## pristine NiSi(010) in the Pnma setting with b as the smallest lattice parameter, C atom (bonded to 3 H and N; one of 4 alike) of intact adsorbed Zr(NEtMe)4, surface coverage 0.44 nm⁻²
r2SCAN ΔSCF on r2SCAN+rVV10 geometries results
remark: not checked against measurements; the thin slab distorts; the surface is metastable, as it has a lower form; partly dissociated, with a bond stretched by over 18%
core-level C 1s binding-energy shift (relative to C bonded to 3 H and N in gaseous Zr(NEtMe)4, a mean over 4 such atoms, after adding the adsorbate-free surface's work function): -0.74 eV
initial-state part of the C 1s shift (relative to C bonded to 3 H and N in gaseous Zr(NEtMe)4, a mean over 4 such atoms, after adding the adsorbate-free surface's work function): 1.32 eV
final-state (screening) part of the C 1s shift (relative to C bonded to 3 H and N in gaseous Zr(NEtMe)4, a mean over 4 such atoms, after adding the adsorbate-free surface's work function): -2.06 eV

## Ir(100) surface carrying 6.8 adsorbed chlorine atoms per nm², with no termination before adsorption, reaction Cl(g) → Cl(surface), cell area 1.18 nm²
rev-vdW-DF2//r2SCAN+rVV10 results
remark: r2SCAN+rVV10 missed its lab check
mean ΔE_rxn from zero up to this coverage: -3.45 eV

## Zn substitution for Ti at the (131) TB of C54 TiSi2, substituted atom: Ti, distance to boundary plane: 1.3 Å, area per solute: 0.73 nm², axis convention: a < b < c
DFT (r2SCAN) results
remark: not checked against measurements
E_seg vs. substitutional solute in bulk TiSi2 (E_seg < 0: segregation favored): -0.14 eV

## amorphous SiO2 with one OH group to six Si (modelled as Si36O75H6), one Cl2 molecule, at one cell's lowest site, centred 3.23 Å from the nearest atom of the undisturbed glass, closest contact Cl to H 2.95 Å
rev-vdW-DF2 on r2SCAN+rVV10 geometries results
remark: not checked against measurements; the glass is a bond-switching model
incorporation energy relative to the isolated gas species (negative if bound): -0.56 eV

## gas-phase reaction SiH2Cl2 + SiH4 ⟶ 2 SiH3Cl
ωB97X-D3(BJ) results
entropy change from separated reactants to the transition state on the singlet potential energy surface at 298 K and 1 bar: -130.1 J/(mol K)
ΔZPVE from the separated reactants to the singlet TS: 7.2 kJ/mol

## Ir atom dissolved interstitially in amorphous ZnSnO3, electron chemical potential at midgap
HSE06 on r2SCAN geometries results
remark: not checked against measurements; a learned potential made the glass
stable charge state q: 3 e

## θ-TaN(0001) terminated by a full layer of NH at the sites of the next N layer, reaction N-H* + Hf(NMe2)4 → N-Hf(NMe2)3* + HNMe2 (first ligand exchange), surface supercell of 0.89 nm²
transition-state theory on r2SCAN+rVV10 results
remark: this method missed its lab check on barriers; a higher saddle may lie on the way; crowded by its periodic images; its electronic state is in doubt
common logarithm of the rate constant in s⁻¹ for the adsorbed reactant to cross the barrier at 100 °C: 6.8
common logarithm of the rate constant in s⁻¹ for the adsorbed reactant to cross the barrier at 200 °C: 8.1
common logarithm of the rate constant in s⁻¹ for the adsorbed reactant to cross the barrier at 300 °C: 8.9
common logarithm of the rate constant in s⁻¹ for the adsorbed reactant to cross the barrier at 400 °C: 9.5

## interfacial In at coincident Cu(111)/Ti(0001), 1 solute per 0.66 nm², 4:3 surface unit cell match, twist angle 30°, Ti strain -0.6% and -0.6%
RPBE results
remark: not checked against measurements; an idealized interface, with no sites tried inside the Ti
E_seg at the most favorable segregation site, relative to a substitutional site in bulk Cu (negative if bound): -0.14 eV

## bare (010) facet of the β polymorph of Ga2O3, ordered monolayer of the sulfonic acid C6H6O3S (R-SO3H → RSO3* + H*, R = phenyl, H* on a surface anion)
r2SCAN+rVV10 on rev-vdW-DF2 geometries results
remark: this kind of calculation missed its lab check
surface density that minimises the energy per adsorbed molecule (1.46, 2.91 and 4.37 compared): 1.46 molecules/nm²

## perovskite polymorph of PbTiO3, pseudomorphic (110) layer, equibiaxial strain +2%, crystal symmetry P1, pseudocubic axis convention a ≤ b
PBEsol on r2SCAN+rVV10 geometries results
remark: not checked against measurements
average a-axis dynamical effective charge of oxygen: -3.27 e
avg. O Born effective charge (BEC, bb component): -2.92 e
mean Born effective charge Z*cc of O: -3.04 e

## an O vacancy with added N near the interface of amorphous HfO2 on amorphous InGa3Zn2O8, 1.4 Å into the amorphous InGa3Zn2O8 from interface 1
HISS results
remark: one site in one model; the glass itself may hold the carrier; the passivant doesn't stay bonded at the defect; includes a wider rearrangement of the stack; its depth differs with its charge; the same calculation in HSE06 missed its lab check
(+5/+4) charge transition level above the VBM of amorphous InGa3Zn2O8: 2.92 eV
(+4/+1) charge transition level above the VBM of amorphous InGa3Zn2O8: 3.24 eV

## Al0.25Ga0.75N(0001) with an overlayer of Al2O3, O atom (bonded to 3 Al at 1.75 to 1.89 Å; 1.9 Å from the defect's centre; 3.0 Å into the amorphous Al2O3 from the interface at the Ga face (0001) of Al0.25Ga0.75N) at an O vacancy (charge +2; 2.7 Å into the amorphous Al2O3 from the interface at the Ga face (0001) of Al0.25Ga0.75N) in a stack
HSE06 ΔSCF results
remark: atoms' shifts narrowly missed their lab check; one small model of the interface; the glass has partly ordered
O 1s binding energy shift relative to the average inside the defect-free amorphous Al2O3: 1.27 eV

## wurtzite GaN, defect pair of a Sn atom occupying a Ga lattice site and a H interstitial, overall spin moment 1 μB when the defect charge is +1, 0 μB when it is 0, metastable arrangement when it is 0
HISS + one-dimensional multiphonon theory with HSE06 coupling results
remark: one charge is never the lowest (negative U); such values missed their lab check badly, and real capture can be far faster
σn (direct multiphonon, 300 K, q = +1): 6.8e-14 cm²
hole capture cross section by direct multiphonon emission at 300 K for the defect in charge state 0: 1.7e-23 cm²

## monoclinic HfO2, defect pair of a Zr atom occupying a Hf lattice site and a N interstitial, charge 0, spin 1/2, about C1 symmetry, nucleus: O with 3 Hf at 2.04 to 2.15 Å, 2.51 Å from the atom with the most spin
r2SCAN on HSE06 geometries results
remark: this charge is never the stable one; in a test radical the isotropic part was over 25% off the all-electron value
¹⁷O Fermi contact term: -17.1 MHz
uniaxial hyperfine constant b of the oxygen-17 nucleus (A∥ = a + 2b): -9.64 MHz

## a free-standing (001) film of 6 cation layers cut from polar orthorhombic (Pca21) Hf0.5Zr0.5O2, polar axis c, Hf and Zr in alternate planes, 1×2 cell, with 2 × (OH⁻ added on the positive face and H⁺ added on the negative face), doped with 1 Y for Hf and 1 interstitial H per 53 Å² cell, dopants in the middle layers
PBEsol on r2SCAN+rVV10 geometries results
remark: not checked against measurements; sensitive to the arrangement of H; its sign can depend on which middle layer the dopants took
doping-induced shift of the vacuum level at the positive polar face relative to that at the negative polar face: 0.19 eV

## aqueous conversion of [Ce(C4H5NO4)(H2O)6]⁺ (tricapped trigonal prismatic, doublet, ligand bound by 1 amine N and 2 carboxyl O) to [Ce(C4H5NO4)(H2O)5]⁺ (dodecahedral, doublet, ligand bound by 1 amine N and 2 carboxyl O), balanced by liquid water; ligand, in any protonation state: L-aspartate
ωB97M-V/SMD//B3LYP-D4 with no outer waters results
remark: not checked against measurements
ΔG° at 25 °C: 0.0 kJ/mol

## gallium zinc oxide (amorphous, 1 Ga per 5 Zn), O atom (bonded to 4 Zn; 3.98 Å from the defect) at interstitial H (charge -1; as a hydroxyl; nearest metals Zn at 2.3 Å, Zn at 2.3 Å, Zn at 2.4 Å, Zn at 2.6 Å and Zn at 2.9 Å)
DFT (r2SCAN) results
remark: not checked against measurements; a learned potential made the glass; it may ionize in a larger cell; metals trap two of the electrons, and in HSE06 such forms are almost never as stable as charge +1; includes a lasting rearrangement of the glass; without the cell's charged background, about 0.2 eV higher per unit of positive charge; with the core hole its sign may differ
O 1s binding energy shift in the initial-state approximation, relative to the O mean in the pristine film: 0.07 eV
initial-state O 1s core-level binding energy shift relative to the same atom in the defect-free structure: 0.17 eV

## interstitial H near the GeO2/Ge(001) interface, amorphous GeO2 layer, 0.3 Å away from interface 2, bonded to 1 oxygen atom(s) when the charge is +1 and 1 when it is -1
hybrid DFT (HSE06) results
remark: one site in one model; a metastable level; includes a wider rearrangement of the stack; the H stays a proton, with its electrons on the stack's own atoms; this method missed its lab check
defect level (0/-1) above EV of germanium: 0.45 eV
(0/-1) charge transition level below the CBM of Ge: 0.21 eV
(0/-1) charge transition level above the VBM of amorphous GeO2: 3.63 eV
trap level (0/-1) below EC of a-GeO2: 1.55 eV

## AuAl2 (space group Fm-3m), Co migration by the vacancy mechanism, on Al's site, paired with a vacancy of Al
optB86b-vdW on r2SCAN geometries results
m_Co, lowest-energy state: 0 μB

## corundum (Al2O3), Si atom occupying an Al lattice site, overall spin moment 1 μB when the defect charge is 0, 0 μB when it is -1, metastable arrangement when it is 0
hybrid DFT (HSE06) results
remark: it has rearranged away from the named sites; one charge is never the lowest (negative U)
(-/0) acceptor level above the valence band: 5.70 eV
(-/0) acceptor level below the conduction band: 2.41 eV

## the reaction HCOOH* → HCOO* + H* on Ru(0001) precovered with 5.9 Cl per nm², 1.02 nm² cell
harmonic transition-state theory on optB88-vdW//rev-vdW-DF2 results
remark: the same calculation in rev-vdW-DF2 missed its lab check on clean surfaces' barriers
log10(k1/s⁻¹), forward step, T = 200 °C: 10.2
log10(k1/s⁻¹), forward step, T = 300 °C: 10.7
log10(k1/s⁻¹), forward step, T = 400 °C: 11.1
log10 of the site-normalized backward rate constant in s⁻¹ at unit coverages, 300 °C: 4.8

## thermal ALD of NiAl on Al/Ni-terminated NiAl(110) from Ni(CH2CHCH2)Cp, then Al(N(CH3)2)3, then H2, doses: 10 Pa for 2 s then 100 Pa for 10 s then 100 Pa for 10 s, with 5 s purges
a mean-field microkinetic model on rev-vdW-DF2 (worse than guessing on published processes) results
remark: this model missed its lab check; the model has no sink for the precursor's carbon, so any that stays limits growth; the cycles deposit an excess of the co-reactant's metal, with solid AlN favoured; the co-reactant alone keeps depositing its own metal; not yet steady
net growth per cycle of nickel at a deposition temperature of 200 °C: 0.11 atoms/nm²

## germanium vacancy close to the Ge(001)/HfO2 interface, 4-fold Ge-coordinated site in Ge, 3.2 Å away from interface 1, where the upper Ge(001) face meets HfO2
hybrid DFT (HSE06) results
remark: one site in one model; one charge is only metastable; includes a wider rearrangement of the stack; not converged with the cell's size; an unsure charge correction; this method missed its lab check
defect level (+1/-1) above EV of germanium: 0.68 eV
(+1/-1) charge transition level below the CBM of Ge: -0.02 eV
(+1/-1) charge transition level above the VBM of amorphous HfO2: 2.53 eV
trap level (+1/-1) below EC of a-HfO2: 3.02 eV

## hydroxylated α-cristobalite SiO2(101) (single silanols, 4.9 OH/nm²), gain peak (mostly the O-H stretch of OH bonded to Si) in the infrared difference spectrum (after less before, reacting groups only, field normal to the surface, 20 cm-1 line width) of the step O-SiMe3* + Si2Cl6 → O-Si(SiCl3)Cl2* + SiMe3Cl (earlier: SiMe3(NMe2) binds at O-H and loses NMe2 as HNMe2; SiCl3 = trichlorosilyl), simulation cell of 1.6 nm²
r2SCAN+rVV10 results
remark: not checked against measurements; the product may have lower forms
IR intensity gained per cell (single-line equivalent at equal height): 46 km/mol

## zinc-blende GaSb (space group F-43m), Co on Ga's site, charge -1, 3 unpaired electrons, no free-carrier scattering, 1e20 defects/cm³
PBEsol (partly with r2SCAN force constants) + T-matrix and Boltzmann transport results
remark: the same calculation in r2SCAN missed its lab check on dopants that give free carriers; the defect's scattering is probably a little low; leaves out scattering by the defect's spin or reorientation; the host's gap nearly or wholly closes in this functional
average phonon-defect scattering rate at 0.5 THz: 0.049 ns⁻¹
average phonon-defect scattering rate at 1 THz: 1.2 ns⁻¹
average phonon-defect scattering rate at 1.5 THz: 16 ns⁻¹
average phonon-defect scattering rate at 2 THz: 20 ns⁻¹
average phonon-defect scattering rate at 3 THz: 2.2 ns⁻¹

## zinc-blende GaAs (space group F-43m), O on As's site next to Te on As's site, charge +1, spin 1/2, about C1 symmetry, nucleus: Ga with 4 As at 2.45 Å, 4.05 Å from the atom with the most spin, the higher in isotropic coupling's size of 2 such
hybrid DFT (HSE06) results
remark: this charge is never the stable one; the isotropic part lacks core polarization
smallest-magnitude principal value of the ⁶⁹Ga hyperfine tensor: 115 MHz
intermediate-magnitude principal value of the ⁶⁹Ga hyperfine tensor: 117 MHz
principal value of A(⁶⁹Ga) with the greatest magnitude: 133 MHz

## Si-I, defect pair of Sb at a substitutional site and a C interstitial, M_tot = 1 μ_B at q = 0, M_tot = 0 μ_B at q = -1
hybrid DFT (HSE06) results
remark: such values missed their lab check
full width at half maximum of the emission band at 0 K for hole capture at charge -1: 0.11 eV

## a-Sn-Zn-O (Sn:Zn = 1:2) containing an H_i defect, Δμ = 0 relative to ½H2, EF = CBM, sample 2 with 154 atoms
DD-PBE0 results
remark: a learned potential made the glass; not checked against measurements; corrected for the glass's own relaxation
formation energy of the most favorable site in the +1 charge state: -0.93 eV

## BN (space group P63/mmc), layered hexagonal structure, in shear on (0001) along [2-1-10], other stresses relaxed
r2SCAN+rVV10 results
shear-induced dilatation at 14% shear strain: 1.1 %

## reaction Hf(N(CH3)2)3(NH2)(Cp)* → Hf(N(CH3)2)3(Cp)* + NH2* on Hf/N-terminated HfN(100)
r2SCAN+rVV10//rev-vdW-DF2 results
remark: this method puts whole depositions too far uphill
reaction energy with each species adsorbed separately: 0.70 eV

## Ge(100)-(2×1), with one OH and one H on each dimer, and every OH on the same side of the row, etch step (*Ge)2(*GeH)Ge(OH) + HF(g) → (*Ge)(*GeH)GeF(OH) + *GeH (HF breaking the Ge-Ge back bond), at the Ge that starts bonded to O at 1.80, Ge at 2.44, Ge at 2.45 and Ge at 2.52 Å, whose 2.44 Å bond breaks, 1.28 nm² cell
transition-state theory on HSE06-D3(BJ)//r2SCAN+rVV10 results
remark: r2SCAN+rVV10 missed its lab check on barriers
log10 of the rate of passage through the TS in s⁻¹ per free site from the gas-phase reactant at 1 Torr and 250 °C: -9.3
log10 of the rate of passage through the TS in s⁻¹ per free site from the gas-phase reactant at 1 Torr and 600 °C: -4.6
log10 of the rate constant in s⁻¹ for passage from the adsorbed state through the TS at 25 °C: -19.5
log10 of the rate constant in s⁻¹ for passage from the adsorbed state through the TS at 250 °C: -5.6
log10 of the rate constant in s⁻¹ for passage from the adsorbed state through the TS at 600 °C: 1.8

## bixbyite In2O3, N atom occupying an O lattice site, charge +2, spin 1/2, about C1 symmetry, nucleus: N with 1 O at 1.39 Å and 3 In at 2.29 to 2.32 Å, part of the defect and with the most spin
PBEsol on HSE06 geometries results
¹⁴N isotropic hyperfine coupling constant: 18.7 MHz
dipolar hyperfine coupling T of ¹⁴N (A∥ = A_iso + 2T): 29.1 MHz
CQ(¹⁴N): -5.83 MHz
site spin magnetisation (Voronoi-cell integration): 0.574 electrons